Calculated properties

Formula; Space group; Case; Functional; Remark; Result
CdMg3Se2S2; Cm, #8; 1:1 superlattice; PBE+D4; -; volume 24.9 Å³/atom
ZnAlPS; R3m, #160; -; PBEsol; -; hole mass (harmonic mean over directions) 0.357 m_e
CdHg2Zn3S6; Cm; -; MACE-MPA-0 (machine-learned potential); -; "shear modulus (Hill average) 21.61 GPa; Young's modulus (Hill average) 57.57 GPa; highest zone-centre vibration of the computed cell 302.8 cm⁻¹; Poisson's ratio (Hill average) 0.332; longitudinal speed of sound in a polycrystal 4.010 km/s; transverse speed of sound in a polycrystal 2.012 km/s"
PbGeSe2Te; -; sheet; LDA; -; density of states within about 0.2 eV of the Fermi level 0.802 states/eV per atom
ZrTiSi2N4O2; P1, #1; 2:2 superlattice; SevenNet-l3i5 (machine-learned potential); -; volume 15.1 Å³/atom
NbW2CrAsP; Pm, #6; 2:2 superlattice; PBE; -; density of states within about 0.4 eV of the Fermi level 0.565 states/eV per atom
PbMgSe2; P63mc; -; PBE; -; hole mass (harmonic mean over directions) 0.556 m_e
NiCuIn; P3m1, #156; -; r2SCAN; -; theoretical band gap 0.00 eV
Ti2MoWC2; P3m1, #156; 1:1 superlattice; r2SCAN; doubtful: it includes the strain energy of another functional's geometry; formation energy -0.54 eV/atom
ZrTiSiGe; Pm, #6; -; PBEsol; -; volume 16.5 Å³/atom
In4AsPSb2; Pm, #6; 1:1 superlattice; AM05; -; formation energy -0.13 eV/atom
NiPtPd2Si4; Pm, #6; 1:1 superlattice; PBEsol; doubtful: it includes the strain energy of another functional's geometry; formation energy -0.62 eV/atom